We ran DFT (r2SCAN) on KHgCdF6 (space group P312) and found that its Fermi-level DOS including spin-orbit effects is 0.79 per eV per atom.
We ran r²SCAN+rVV10 on MnNbTe4 (space group P2/m, #10) and found that its Fermi-level DOS including spin-orbit effects is 0.38 per eV per atom.
When ScSn6Ta6 (space group P6/mmm, #191) is calculated with DFT (r2SCAN), the Fermi-level DOS including spin-orbit effects is 0.16 per eV per atom.
We ran DFT (r2SCAN) on Ga3Pt2Sr3 (space group Cmcm, #63) and found that its Fermi-level DOS including spin-orbit effects is 0.54 per eV per atom.
We ran DFT (r2SCAN) on BaCa2Pt9 (space group R-3m, #166) and found that its Fermi-level DOS including spin-orbit effects is 0.48 per eV per atom.
We ran DFT (r2SCAN) on CaSn6Sr (space group P-6m2, #187) and found that its Fermi-level DOS including spin-orbit effects is 0.44 per eV per atom.
When La4Sn3Y (space group I4/mcm, #140) is calculated with DFT (r2SCAN), the Fermi-level DOS including spin-orbit effects is 0.83 per eV per atom.
We ran DFT (r2SCAN) on Ir2ScZn (space group P4/mmm, #123) and found that its Fermi-level DOS including spin-orbit effects is 0.31 per eV per atom and its cohesive energy with SOC is 5.23 eV atom⁻¹.
When Pd5AuSn4 (space group Immm) is calculated with DFT (r2SCAN), the Fermi-level DOS including spin-orbit effects is 0.37 per eV per atom.
When Au2GaIn (space group C2/m, #12) is calculated with DFT (r2SCAN), the Fermi-level DOS including spin-orbit effects is 0.34 per eV per atom.
We ran r²SCAN+rVV10 on Ba11Cd8Bi14 (space group C2/m) and found that its Fermi-level DOS including spin-orbit effects is 0.08 per eV per atom.
When W3Te2Se2S2 (space group P3m1) is calculated with r²SCAN+rVV10, the Fermi-level DOS including spin-orbit effects is 0.04 per eV per atom.
We ran r²SCAN+rVV10 on LaSnTe (space group I4/mmm) and found that its Fermi-level DOS including spin-orbit effects is 0.60 per eV per atom.
When NbRhTa2 (space group P4/mmm, #123) is calculated with DFT (r2SCAN), the Fermi-level DOS including spin-orbit effects is 0.83 per eV per atom and the cohesive energy with SOC is 6.95 eV atom⁻¹.
When Ag2AuGeS4 (space group I-42m) is calculated with DFT (r2SCAN), the Fermi-level DOS including spin-orbit effects is 0.82 per eV per atom.
When BCo4U (space group P6/mmm, #191) is calculated with DFT (r2SCAN), the Fermi-level DOS including spin-orbit effects is 1.04 per eV per atom.
When Ba4In3Pt2 (space group C2/m, #12) is calculated with DFT (r2SCAN), the Fermi-level DOS including spin-orbit effects is 0.51 per eV per atom.
When Hf2IrTa3 (space group P63/mmc, #194) is calculated with DFT (r2SCAN), the Fermi-level DOS including spin-orbit effects is 0.56 per eV per atom and the cohesive energy with SOC is 7.26 eV atom⁻¹.
When GaHfRu2 (space group Fm-3m, #225) is calculated with DFT (r2SCAN), the Fermi-level DOS including spin-orbit effects is 0.90 per eV per atom.
We ran DFT (r2SCAN) on Rh6Si4U (space group P-6m2, #187) and found that its Fermi-level DOS including spin-orbit effects is 0.37 per eV per atom.
We ran r²SCAN+rVV10 on CePdRbTe3 (space group P21/m, #11) and found that its Fermi-level DOS including spin-orbit effects is 0.29 per eV per atom.
When GaRh5Sn2 (space group Pbam, #55) is calculated with DFT (r2SCAN), the Fermi-level DOS including spin-orbit effects is 0.69 per eV per atom.
When Ni14SbSn (space group P4/mmm, #123) is calculated with DFT (r2SCAN), the Fermi-level DOS including spin-orbit effects is 0.97 per eV per atom.
We ran r²SCAN+rVV10 on Ca2CuSb3Zn2 (space group P63/mmc, #194) and found that its Fermi-level DOS including spin-orbit effects is 0.01 per eV per atom.